Calculated properties

[r²SCAN+rVV10] Cs2HgIBr3 [P21/m]: energy above hull = 6 meV/atom, cohesive energy = 2.55 eV/atom, density = 4.84 g/cm³, formation energy with spin-orbit coupling = -1.379 eV/atom